Computed values

r2SCAN predicts that tetragonal Pd4 Ti1 Zr5 (space group P4/mmm) has a zirconium 4d density of states at the Fermi energy per eV per zirconium atom of 1.07, a titanium 3d density of states at the Fermi energy per eV per titanium atom of 1.04 and a palladium 4d density of states at the Fermi energy per eV per palladium atom of 0.22.
r2SCAN predicts that KNa2MgH5 (space group Immm) has a hole effective mass along [010] of 0.75 m0, a hole effective mass along the c axis of 1.1 m0 and a hole effective mass along a of 2.4 m0.
r2SCAN gives trigonal Au2 Mo1 Pd2 (space group P-3m1) an average atomic basin volume of molybdenum from Bader analysis of 14.3 Å^3, an average atomic basin volume of palladium from Bader analysis of 15.6 Å^3 and an average atomic basin volume of gold from Bader analysis of 17.5 Å^3.
r2SCAN+U+rVV10 gives CoMnO4 (space group C2/m) a K/G of 1.67, a longitudinal sound velocity v_L of 5.34 km s⁻¹, a transverse sound velocity of 3.08 km s⁻¹, a v_m of 3.42 km s⁻¹, a Debye temperature T_D of 470 K and a minimum lattice thermal conductivity of 1.4 W m⁻¹ K⁻¹.
r2SCAN gives orthorhombic As1 H2 Rb1 (space group Pmmn) a hull distance of 0.0 meV/atom, an E_coh of 2.37 eV/atom and a volumetric mass density of 2.75 g/cm3.
r2SCAN gives Nb2MnPt3 (space group Cmmm) a ρ × λ (worst axis) of 24.7 ×10⁻¹⁶ Ω m².
r2SCAN+U shifted to the HSE06 gap gives Fe3O2F4 (space group Cmmm) a refractive index n_a at 589 nm of 2.16, a n_b(589 nm) of 1.85 and a n (E ∥ c, λ = 589 nm) of 2.07.
r2SCAN gives orthorhombic Au9 Ga2 Sr3 (space group Immm) a ratio of absorption cross-section to particle volume for a small sphere suspended in water at wavelengths of 400 to 700 nm of 26 μm²/μm³ and a ratio of absorption cross-section to particle volume for a small sphere suspended in water at wavelengths of 700 to 1350 nm of 4.5 μm²/μm³.
r2SCAN+rVV10 gives cubic Cs2 Ge1 I6 Sn1 (space group Fm-3m) a hull distance of 16 meV/atom, an E_coh of 2.77 eV/atom, a volumetric mass density of 4.65 g/cm3 and a formation energy with SOC of -0.971 eV/atom.
r2SCAN+rVV10 shifted to the HSE06 gap predicts that tetragonal Ca4 S1 Sb2 (space group I-42d) has a refractive index in the long-wavelength limit of 2.85, a high-frequency dielectric constant of 8.11, a RI at 589 nm of 3.62, a static electronic birefringence of 0.087, a double refraction for 589 nm light of 0.255 and a lowest photon energy with direct absorption coefficient α_dir ≥ 1 μm⁻¹ of 2.03 eV.
HSE06 gives monoclinic Ag1 Br4 Ir1 (space group C2/m) a computed direct gap E_g^dir of 2.51 eV, a computed E_g^SOC of 1.93 eV and a computed lowest direct energy gap with spin–orbit effects of 2.55 eV.
r2SCAN predicts that monoclinic Pd4 Si1 Sn3 (space group Pm) has a mean atoms-in-molecules (AIM) charge on Pd of -0.58 e, a mean atoms-in-molecules (AIM) charge on Sn of 0.59 e and a mean atoms-in-molecules (AIM) charge on Si of 0.58 e.